Q: What does r2SCAN give for a Zn atom (bonded to 4 O at 1.89 to 2.11 Å) (the 2nd highest in coupling of 3 such) in non-crystalline InGaZnO4 formed by cooling at 270 kelvin per picosecond (melt-quench model no. 8, without defects) (remark: such values missed their lab check; a learned potential made the glass)?
A: The quadrupole coupling C_Q of ⁶⁷Zn is 27.1 MHz and the field-gradient asymmetry η is 0.53.